First-principles data

formula & case & method & remark & solute segregation energy, referenced to a substitutional site in bulk Cu (negative values favour segregation) [eV] \\
\hline
Pb at the Σ9 (221)[1-10] symmetric tilt grain boundary in fcc Cu & substituting on the most compressed Cu site, one solute atom per 0.77 nm² & r2SCAN & this method missed its lab check & 0.09 \\